According to r2SCAN meta-GGA, Ga4SiO8 (C2/m) has a maximum phonon frequency of 947 cm-1, a highest zone-centre LO frequency of 947 cm-1, an average phonon frequency ⟨ω⟩ of 428 cm-1, a Debye temp. (from avg. phonon frequency) of 822 K, a largest gap in the phonon spectrum of 10 cm-1 and a ZPE of 79.7 meV/atom.